ordered Hf₀.₂₅Zr₀.₅Ti₀.₂₅O₂ (No. 82); PBE; harmonic mean of the directional hole effective masses: 1.593 m₀
ordered Ge₁.₅Si₁.₅N₄ (No. 44), +1.5% uniaxial strain parallel to [100]; PBE+D3(BJ) (remark: doubtful); harmonic mean of the directional hole effective masses: 0.775 m₀
ZrTiO4 (Pmmn); LDA (remark: doubtful); harmonic mean of the directional hole effective masses: 1.532 m₀
La₂LuAlO₆ (No. 187); AM05; harmonic mean of the directional hole effective masses: 2.165 m₀
WSe₃ (No. 130), -0.5% equibiaxial strain in (001); r2SCAN+D3(BJ); harmonic mean of the directional hole effective masses: 1.345 m₀; energy difference ΔE with respect to the unstrained lattice: 0.699 meV/atom; average of the two in-plane principal stresses (tension taken as positive): -0.756 GPa
rock-salt RbBr, uniaxially strained by -3% along [001], zero transverse strain; LDA (remark: doubtful: the result may have an error that comes from the set-up or the analysis); harmonic mean of the directional hole effective masses: 1.192 m₀
Hg₂CrO₄ (No. 15); r2SCAN+rVV10; harmonic mean of the directional hole effective masses: 0.597 m₀
MgCdSSe (P3m1), +3.6% uniaxial strain along [11-20], other dimensions held; PBEsol; harmonic mean of the directional hole effective masses: 0.489 m₀; energy difference ΔE with respect to the unstrained lattice: 7.196 meV/atom; applied uniaxial stress (σ > 0 for tension): 2.638 GPa
MgHfO3 (P4mm); PBE (remark: doubtful); harmonic mean of the directional hole effective masses: 1.800 m₀
Ga₅AlN₆ (No. 8), -1.2% uniaxial strain parallel to [010]; LDA; harmonic mean of the directional hole effective masses: 0.486 m₀
double perovskite LiSr₂ReO₆ (No. 225), +2% uniaxial strain parallel to [111]; PBEsol (remark: doubtful); harmonic mean of the directional hole effective masses: 1.554 m₀
ordered PbS₀.₅Se₀.₂₅Te₀.₂₅ (No. 6); rev-vdW-DF2; harmonic mean of the directional hole effective masses: 0.212 m₀